Simulation summary

Formula	Space group	Case	Method	Remark	Result
TaMoFe₄	P3̄m1, no. 164	+2.4% biaxial strain in the (0001) plane	EAM (force field)	-	strain energy per atom 16.17 meV per atom; mean biaxial stress (tension positive) 8.042 GPa
ZrTiGeSi₃	C2, no. 5	-	r²SCAN	-	unit-cell edge length a 5.004 angstrom; length of lattice vector b 8.582 angstrom; c 5.063 angstrom; ρ 5.191 g/cc; nearest-neighbor distance averaged over all atoms 2.616 angstrom; cell angle beta (conventional cell) 119.4 deg
Ni₇GaAs₂	I4/mmm, no. 139	-	HSE06	-	calculated band-gap energy 0.0 eV
Pb₄ZnSe₅	R3̄m, no. 166	-	r²SCAN	-	electron effective mass m* 0.21 m_0
MoReIrGe	F4̄3m, no. 216	-	rev-vdW-DF2	-	mean atomic volume 15 Å^3/atom
Ta₃Ir₂PdGaAlIn	Pm, no. 6	+0.75% uniaxial strain along [001]	r²SCAN	-	mean atomic volume 16 Å^3/atom
Ca₂MgSbBi	Cmc2₁, no. 36	-	r²SCAN	-	frequency of the lowest Γ-point optical mode (negative values denote imaginary frequencies) 49.01 cm⁻¹
Mo₂Ag₃Co₃	Amm2, no. 38	+1.5% uniaxial strain along [010]	PBEsol	-	magnetic moment per atom 0.0 μB per atom
Sb₂InSn	P4/mmm, no. 123	-2% biaxial strain in the (001) plane	LDA	doubtful: the k-mesh, or the interpolation on it, may be too coarse	electronic DOS in a window of about ±0.2 eV centered on the Fermi energy 0.515 states/eV per atom; average v_F 8.795 10⁵ m/s
ReFe2Si	Fm-3m	-	PBEsol	-	enthalpy of formation -0.1 eV atom⁻¹
TaW₂Mo₁₃	P4/mmm, no. 123	-	PET-MAD-S 1.6 (machine-learned potential)	-	enthalpy of formation 0.0 eV atom⁻¹
Y₂CBrCl	Cm, no. 8	Cm order	r2SCAN+D3(BJ)	-	total energy with respect to the P1-ordered phase -0.005 meV per atom
Sc₃Te₄	I4̄3d, no. 220	-	PBEsol	-	calculated band-gap energy 0.0 eV
CdCr₂VO₆	R3, no. 146	R3 order with 12% unlike pairs	PBEsol	-	mean atomic volume 10 Å^3/atom
InAl₂	P3̄m1, no. 164	-1% biaxial strain in the (0001) plane	WC	-	mean atomic volume 20 Å^3/atom
RuCo₄Ni₅	P3m1, no. 156	-	HISS	-	magnetic moment per atom 1.3 μB per atom